DFT results

Task: estimate the a mean-field microkinetic model on optB88-vdW//rev-vdW-DF2 (worse than guessing on published processes) result for thermal ALD of NbSi2 on Si-terminated NbSi2(10-12) from NbCp(CO)4, then SiHCl3, then H2 (doses: 10 Pa for 2 s then 100 Pa for 10 s then 100 Pa for 10 s, with 5 s purges) (remark: this model missed its lab check; the model has no sink for the precursor's carbon, so any that stays limits growth; saturation is unsure, as dense layers rebuild the surface; no growth of NbSi2, with solid SiC favoured; that may be false, as this functional puts deposition too far uphill).
Answer: net Nb growth per cycle (100 °C) 0.00 atoms/nm² and net Si growth per cycle (100 °C) 0.00 atoms/nm²